Simulation summary

r2SCAN + spin-orbit coupling predicts that Rh2Ni6Co (space group C2/m) has a m_orb(Co) for M ∥ [2 0 −3] of 0.088 μ_B, a m_orb(Rh) for M ∥ [2 0 −3] of 0.047 μ_B and a Rh orbital moment for magnetization along the b axis of 0.045 μ_B.
r2SCAN + spin-orbit coupling gives FeNbB3 (space group Cmcm) a local orbital moment on Nb with [1 0.16 0] as the spin quantisation axis of -0.001 μ_B, a local orbital moment on Fe with [1 0.16 0] as the spin quantisation axis of 0.039 μ_B and an orbital magnetic moment of niobium with spins along c of 0.003 μ_B.
r2SCAN + spin-orbit coupling predicts that CrCaO3 (space group P-1) has a local orbital moment on Cr with [−0.26 0.16 1] as the spin quantisation axis of -0.038 μ_B and a local orbital moment on Cr with [1 −0.71 0.72] as the spin quantisation axis of -0.030 μ_B.
r2SCAN + spin-orbit coupling predicts that Rh6Fe5Cr (space group Immm) has an orbital magnetic moment of chromium with spins along c of 0.005 μ_B and a m_orb(Cr) for M ∥ a of 0.010 μ_B.
r2SCAN + spin-orbit coupling gives TaGdNaKO5 (space group P4/nmm) an orbital magnetic moment of gadolinium with spins along c of 0.016 μ_B and a m_orb(Gd) for M ∥ a of 0.017 μ_B.
r2SCAN + spin-orbit coupling predicts that Al2CuIr2VTi2 (space group P-4m2) has an orbital magnetic moment of titanium with spins along c of -0.019 μ_B, an orbital magnetic moment of vanadium with spins along c of 0.022 μ_B, a m_orb(Ti) for M ∥ a of -0.025 μ_B and a m_orb(V) for M ∥ a of 0.018 μ_B.
r2SCAN + spin-orbit coupling predicts that Ga5Mn2Zr (space group I4/mmm) has an orbital magnetic moment of zirconium with spins along c of -0.005 μ_B, an orbital magnetic moment of manganese with spins along c of 0.015 μ_B, a m_orb(Zr) for M ∥ a of -0.005 μ_B and a m_orb(Mn) for M ∥ a of 0.014 μ_B.
r2SCAN + spin-orbit coupling predicts that V6CrFe (space group C2/m) has a local orbital moment on Cr with [0.83 0 1] as the spin quantisation axis of -0.012 μ_B, a local orbital moment on Fe with [0.83 0 1] as the spin quantisation axis of 0.037 μ_B and a Fe orbital moment for magnetization along the b axis of 0.038 μ_B.